amorphous Ga-Zn oxide (Ga:Zn = 2:1), Ga atom (with a share of the trapped electrons; neighbours O at 1.85, 1.88 and 1.93 Å; nearest metal Ga at 2.64 Å; 1.61 Å from the defect) at an O vacancy (charge 0; the missing O was bonded to 3 Ga; nearest metals Ga at 1.4 Å, Ga at 1.6 Å, Ga at 2.3 Å, Zn at 3.2 Å and Ga at 3.3 Å) by LAK ΔSCF on r2SCAN geometries (remark: not checked against measurements; a learned potential made the glass) → gallium 2p core-level binding energy minus its mean value in the film without defects -0.63 eV
amorphous hydrogenated silicon carbide (a-SiC:H) containing 42 at.% hydrogen (Si40C44H60 model), one Xe atom, at the bottleneck of one simulation cell, centered 1.59 Å from the nearest atom of the unperturbed glass, shortest guest–host contact Xe···H 2.15 Å by rev-vdW-DF2 on r2SCAN+rVV10 geometries (remark: not checked against measurements; the glass is a bond-switching model) → activation energy for permeation, from the gas phase to the top of the easiest path through the glass 2.97 eV, activation energy for diffusion, from the most stable site to the top of the easiest path through the glass 2.32 eV
a-SiO2 (4.1 Si-CH3/nm²), surface C atom (bonded to 3 H, and to O of the adsorbate; 0.5 Å above the adsorbate-free surface's top heavy atom) beside reacted O2 (turned into CH3O2 (with CH3 from the slab, on Si)), at a coverage of 0.69/nm² by HSE06 ΔSCF on r2SCAN+rVV10 geometries (remark: its lab check passed, but had no case like this; one small patch, and a learned potential made the glass; other products may be lower) → C 1s binding energy (referenced to the vacuum level of the adsorbate-free surface, calibrated to one measured line) 291.86 eV
the aqueous cleavage of the Si-O bond of Si(OH)3-OCH3 (a cluster model of deposited SiO2) by HF2⁻, 3 further explicit waters, etchant at 1 mol/L, associative path by ωB97M-V/SMD//B3LYP-D4 (remark: this method missed its lab check) → complexation free energy at 25 °C (reactant complex minus separated reactants) 6.8 kJ/mol, G(TS1) − G(separated reactants) for Si–F bond formation with H transfer at 25 °C 38.7 kJ/mol, Gibbs free energy of the first intermediate (adduct) relative to the separated reactants at 25 °C 21.1 kJ/mol, ΔG(separated reactants → TS2) at 25 °C (H transfer) 54.4 kJ/mol, free energy of intermediate 2 (an adduct) with respect to the isolated reactants at 25 °C 13.6 kJ/mol, ΔG‡ for Si-O bond cleavage via TS3 measured from the separated reactants at 25 °C 16.1 kJ/mol